{"formula": "BiGeTe3", "sg": "R-3, No. 148", "case": "temperature: 900, bands: hse06", "xc": "Boltzmann transport with scattering in proportion to the density of states (r2SCAN's bands fitted to HSE06's, with spin-orbit coupling)", "Seebeck coefficient S at 900 K and zero doping for a scattering rate proportional to the density of states [μV/K]": -212}
{"formula": "CdAs2", "sg": "I4122", "case": "temperature: 900, bands: hse06", "xc": "Boltzmann transport with scattering in proportion to the density of states (r2SCAN's bands fitted to HSE06's, with spin-orbit coupling)", "Seebeck coefficient S at 900 K and zero doping for a scattering rate proportional to the density of states [μV/K]": -517}
{"formula": "PbSn3Se4", "sg": "P21/m", "case": "temperature: 900, bands: hse06", "xc": "Boltzmann transport with scattering in proportion to the density of states (r2SCAN's bands fitted to HSE06's, with spin-orbit coupling)", "Seebeck coefficient S at 900 K and zero doping for a scattering rate proportional to the density of states [μV/K]": -295}
{"formula": "ZrIBr", "sg": "Cm, No. 8", "case": "temperature: 900, bands: hse06", "xc": "Boltzmann transport with scattering in proportion to the density of states (r2SCAN's bands fitted to HSE06's, with spin-orbit coupling)", "Seebeck coefficient S at 900 K and zero doping for a scattering rate proportional to the density of states [μV/K]": 325}
{"formula": "Ca7Sn2Bi2", "sg": "R-3m, No. 166", "case": "temperature: 900, bands: hse06", "xc": "Boltzmann transport with scattering in proportion to the density of states (r2SCAN's bands fitted to HSE06's, with spin-orbit coupling)", "Seebeck coefficient S at 900 K and zero doping for a scattering rate proportional to the density of states [μV/K]": -432}